Computed values

When Y4B3C4 in #2 (no spin) is calculated with r²SCAN, the atomic volume is 13.9 Å³ per atom.
We ran r²SCAN on KNb3O4F2 in Cm (no spin) and found that its density is 4.53 g/cm³ and its cohesion energy is 5.97 eV atom⁻¹.
We ran r²SCAN on LuCuS2 in P2/m and found that its density is 6.44 g/cm³, its E_hull (compound itself excluded from the hull) is 6 meV atom⁻¹ and its cohesion energy is 5.08 eV atom⁻¹.
We ran r²SCAN on NaPt3B in #191 and found that its density is 13.91 g/cm³, its E_hull (compound itself excluded from the hull) is -73 meV atom⁻¹, its cohesion energy is 5.37 eV atom⁻¹ and its DOS(E_F) is 0.27 per eV per atom.
We ran GGA-PBE on CsPdPS4 in #140 and found that its atomic volume is 34.6 Å³ per atom.
We ran r²SCAN on Hf4CoNi in #97 and found that its shear modulus is 31 GPa and its modulus of elasticity in tension is 86 GPa.
We ran r2SCAN+rVV10 on demicheleite-(Cl) (BiSCl) in Pnma and found that its density is 5.95 g/cm³, its E_hull (compound itself excluded from the hull) is -36 meV atom⁻¹ and its cohesion energy is 3.14 eV atom⁻¹. Experiment gives it a density of 6.04 g/cm³ (298 K, X-ray).
We ran GGA-PBE on Ta3Sb in #223 and found that its density is 14.84 g/cm³, its E_hull (compound itself excluded from the hull) is -5 meV atom⁻¹, its cohesion energy is 6.87 eV atom⁻¹ and its DOS(E_F) is 0.31 per eV per atom.